DFT results

[DFT-PBEsol] Ca3CTe (Pm-3m, No. 221), under uniaxial strain of -0.75% in the [001] direction: volume per atom = 24.3 Å³/atom
[PET-OMAD-S (machine-learned potential)] Al5N2PAs2 (R3m): E_form = -0.51 eV/atom
[DFT-r2SCAN] cobalt sulfate (Cmcm, No. 63): maximum local spin moment = 2.731 μB [measured: ordered moment = 3.3 μB (α, for Co, 4.2 K)]
[DFT-PBE] IrCu3 (R-3m, No. 166): ρ_calc = 12.35 g cm⁻³, average distance from each atom to its closest neighbor = 2.579 Å, unit-cell parameter a = 2.650 Å, cell parameter along the c axis = 25.39 Å, average nearest-neighbor distance at the 12-coordinate Cu site = 2.621 Å
[DFT-r2SCAN] CsGeIBr2 (P4/mmm, No. 123): electron band mass = 0.09 mₑ
[PW91] MoRe (P3m1, No. 156), 16 GPa: density of states within about 0.2 eV of the Fermi energy = 1.091 states/eV per atom, mean carrier speed at the Fermi energy = 3.895 10⁵ m/s
[DFT (LDA)] FeB-type TiSi (Pnma), -3.6% uniaxial strain along [010], other dimensions held: density of states within about 0.2 eV of the Fermi energy = 0.342 states/eV per atom
[DFT-HSE06] GaTiTaO6 (P42nm, No. 102): calculated direct gap Eg,dir = 3.378 eV
[PET-MAD-S 1.6 (machine-learned potential)] Ge3Si3N8 (Pm, No. 6), +1.5% (100) biaxial strain, out-of-plane dimension fixed: strain energy = 7.860 meV/atom, avg. in-plane stress (+ = tension) = 7.252 GPa
[HSE03] SnGePCl, sheet, +0.75% biaxial strain in its plane: calculated direct gap Eg,dir = 1.629 eV
[DFT-r2SCAN] Ga3AsP2O12 (C2, No. 5), +1.6% (100) biaxial strain, out-of-plane dimension fixed: static k value = 5.6
[DFT (LDA)] In2GaAlN4 (Pm, No. 6), under uniaxial strain of +1% in the [010] direction: electron band mass = 0.13 mₑ
[revPBE] SrSnTi2O6 (Amm2, No. 38): volume per atom = 13.1 Å³/atom
[DFT-PBEsol] RuCoB2 (P21/m, No. 11), same cell size and shape as FeCoB2: density of states within about 0.2 eV of the Fermi energy = 0.714 states/eV per atom
[PBE+D3(BJ)] WMoS2Se2 (P-6m2, No. 187): orientationally averaged effective hole mass (harmonic average) = 0.750 mₑ
[PET-OMat-S (machine-learned potential)] Hf3Ti4N7 (Immm, No. 71): bulk modulus B = 253 GPa